A Ga atom (with a share of the trapped electrons; neighbours O at 1.86, 1.91 and 1.93 Å; nearest metal Zn at 2.54 Å; 1.45 Å from the defect) at an O vacancy (charge 0; the missing O was bonded to 1 In, 1 Ga and 2 Zn; nearest metals Ga at 1.5 Å, Zn at 1.5 Å, In at 2.2 Å, Zn at 2.5 Å and Zn at 3.6 Å) in amorphous InGaZnO4 (cooled at 3 K/ps) was studied in r2SCAN ΔSCF (remark: not checked against measurements; a learned potential made the glass), where its core-level Ga 2p binding-energy shift (relative to its element's mean in the defect-free film) equals -0.48 eV.